Computed values

InGaZnO4 with an amorphous structure, O atom (bonded to 1 In and 2 Ga; 3.74 Å from the defect) at interstitial H (charge +1; as a hydroxyl; nearest metals Zn at 2.2 Å, Zn at 2.4 Å, In at 2.5 Å, Ga at 2.7 Å and Ga at 2.8 Å) / r2SCAN meta-GGA (remark: not checked against measurements; a learned potential made the glass; without the cell's charged background, about 0.2 eV higher per unit of positive charge; with the core hole its sign may differ) / initial-state O 1s binding-energy shift (relative to its element's mean in the defect-free film) 0.15 eV / initial-state O 1s binding-energy shift (relative to the same atom without the defect) 0.06 eV